{"compound": "strontium orthogermanate (Sr2GeO4)", "space_group": "I4/mmm, No. 139", "system": "+2% (001) biaxial strain", "method": "r2SCAN", "strain energy Es [meV per atom]": 7.265, "mean in-plane stress σ∥ (positive = tensile) [GPa]": 4.299}
{"compound": "Zn5Se3STe", "space_group": "Cm", "method": "r2SCAN", "cell volume per atom [Å3/atom]": 23.1}
{"compound": "Cu2SnTe3", "space_group": "Imm2, No. 44", "system": "+1% (010) biaxial strain", "method": "HSE06", "cell volume per atom [Å3/atom]": 29.4}
{"compound": "Cd2Mg2ZnSe5", "space_group": "R3m, No. 160", "method": "PET-MAD-S 1.6 (machine-learned potential)", "formation energy [eV per atom]": -1.05}
{"compound": "Cu2SnGeO6", "space_group": "Pmm2, No. 25", "method": "r2SCAN+D3(BJ)", "remark": "not the ground state", "lattice parameter along the a axis [Å]": 3.040, "lattice parameter c [Å]": 4.981, "theoretical density [g/cm3]": 5.794, "avg. NN distance rNN [Å]": 1.878}
{"compound": "Ba2SeH2", "space_group": "I4/mmm, No. 139", "method": "r2SCAN+D3(BJ)", "calculated bandgap [eV]": 2.49}
{"compound": "CuNbO3", "space_group": "C2/m", "method": "MACE-MPA-0+D3(BJ) (machine-learned potential)", "lowest optical phonon frequency at Γ (imaginary shown as negative) [cm^-1]": 41.58}
{"compound": "ZnCd5Te6", "space_group": "P31m, No. 157", "method": "PBEsol", "remark": "doubtful", "mean electronic dielectric constant ε∞": 8.711, "polarization-averaged long-wavelength refractive index": 2.951}
{"compound": "Ba2TiZrO6", "space_group": "Amm2, No. 38", "method": "PBEsol", "formation energy [eV per atom]": -3.34}
{"compound": "PbSnTe2", "space_group": "R3m", "system": "+2.4% uniaxial strain along [1-100], other dimensions held", "method": "HSE06", "avg. NN distance rNN [Å]": 3.064, "shortest Te nearest-neighbour distance [Å]": 3.032, "longest Te–neighbour distance in the first coordination sphere [Å]": 3.431}
{"compound": "MgGeS2", "space_group": "P63mc", "method": "rVV10", "incompressibility [GPa]": 42}
{"compound": "ZrS", "space_group": "P4/nmm", "method": "PET-OMat-S (machine-learned potential)", "remark": "without LO-TO splitting", "maximum zone-center phonon frequency (no LO-TO splitting) [cm^-1]": 273}
{"compound": "SnGeSi", "space_group": "C2/m, No. 12", "method": "rev-vdW-DF2", "DOS near EF (about ±0.2 eV) [states/eV per atom]": 0.027}
{"compound": "Zr2MgIn", "space_group": "I4/mmm, No. 139", "method": "r2SCAN+SOC", "DOS near EF (about ±0.2 eV) [states/eV per atom]": 0.860, "average Fermi velocity [10⁵ m/s]": 3.926}
{"compound": "potassium nitrate (KNO3)", "space_group": "R32, No. 155", "method": "DSH", "calculated bandgap [eV]": 9.34}
{"compound": "Na2TiTeO6", "space_group": "Fm-3m, No. 225", "method": "PBEsol", "remark": "doubtful", "hole effective mass (harmonic mean over directions) [mₑ]": 1.351}